With evGW@r2SCAN, we obtain for Cl at the O position (4-fold site) in orthorhombic MgCuVO4 (Cmcm, #63) (on 1 of 16 sublattice sites) a computed largest energy gap near the Fermi level of 3.152 eV and a computed energy separation between the highest filled and lowest empty states of 3.152 eV.
Calculations on a neutral O vacancy (next to 1 Ga, 1 Sb and 1 Ta) in orthorhombic Ga2TaSbO8 (Cmmm, #65) (supercell size: 24 atoms) with HSE06 yield a computed largest energy gap near the Fermi level of 2.740 eV and a computed energy separation between the highest filled and lowest empty states of 2.740 eV.